Q: What does hybrid DFT (HSE06) give for ordered AlSb0.5P0.5 (P-4m2)?
A: The mean atomic volume is 24.6 Å³ per atom.

Task: estimate the r²SCAN+rVV10 result for the (0001) surface of YInSe2 (R-3m).
Answer: γ_surf 0.23 J m⁻²

Task: estimate the DFT (r2SCAN) result for Al5CuPdBa (Imm2).
Answer: crystallographic density D_x 4.76 g cm⁻³, E_compound − E_competing phases -3 meV/atom, E_coh 3.97 eV/atom and D(E_F) 0.29 per eV per atom

In experiments on TaGe2 (P6222), the resistivity is 70.5 μΩ cm (298 K).
Q: What does DFT (r2SCAN) give for CrSi2-type TaGe2?
A: The room-temperature resistivity is 44.4 μΩ cm.

Task: estimate the DFT (r2SCAN) result for YMoN2 (Pnma).
Answer: λ⟨ω²⟩ (r2SCAN) 239 meV² and Allen-Dynes logarithmic average frequency ω_ln calculated with the r2SCAN functional 35.0 meV

Task: estimate the r²SCAN with the gap of HSE06, with independent particles result for Y4Ra3O9 (R32).
Answer: largest principal static electronic refractive index n(0) 1.99 and Wemple–DiDomenico oscillator energy 9.1 eV

Task: estimate the vdW-DF3-opt2 result for Sc5GeTe5 (C2/m).
Answer: E_form -1.20 eV/atom

Q: What does r²SCAN+rVV10 give for beta-Ga2O3 (C2/m)?
A: The total magnetic moment per atom is 0.00 μ_B/atom.

Q: What does DFT (r2SCAN) give for V2WCr3 (Cmmm)?
A: The crystallographic density D_x is 9.28 g cm⁻³, the E_compound − E_competing phases is 116 meV/atom, the E_coh is 4.54 eV/atom and the D(E_F) is 0.67 per eV per atom.

Q: What does DFT (r2SCAN) give for Y2Th (R-3m)?
A: The crystallographic density D_x is 6.97 g cm⁻³, the E_compound − E_competing phases is 9 meV/atom, the E_coh is 4.72 eV/atom and the D(E_F) is 1.13 per eV per atom.

Q: What does DFT (r2SCAN) give for the Ni3Co2Th(0 1 0) surface (Cmmm)?
A: The γ_surf is 1.94 J m⁻².

Q: What does DFT (r2SCAN) give for CoSrF5 (P2_1/c)?
A: The phonon mean free path at 50% cumulative lattice thermal conductivity at 300 K (BTE, r2SCAN) is 5.5 nm and the fractional four-phonon contribution to the inverse lifetime of heat-carrying phonons at 300 K from Boltzmann transport theory at the r2SCAN level is 17.0 %.